Calculated properties

Al_Ga-F complex near the a-Al<sub>2</sub>O<sub>3</sub>/a-InGaZnO<sub>4</sub> interface (0.4 angstroms inside the InGaZnO<sub>4</sub> (amorphous) from interface 1) was studied in r²SCAN (remark: one site in one model; includes a wider rearrangement of the stack; not checked against measurements), where its E<sub>b</sub> (positive if bound) vs. interstitial F 6.3 Å into amorphous InGaZnO<sub>4</sub>, E<sub>F</sub> at the valence band maximum of amorphous InGaZnO<sub>4</sub> equals 0.30 eV, its binding energy (positive if bound) relative to interstitial F 6.3 Å into the amorphous InGaZnO<sub>4</sub>, Fermi level at mid-gap of amorphous InGaZnO<sub>4</sub> equals -0.10 eV and its E<sub>B</sub>, positive when bound, relative to interstitial F 6.3 Å deep in amorphous InGaZnO<sub>4</sub>, E<sub>F</sub> = E<sub>CBM</sub> of amorphous InGaZnO<sub>4</sub> equals -0.10 eV.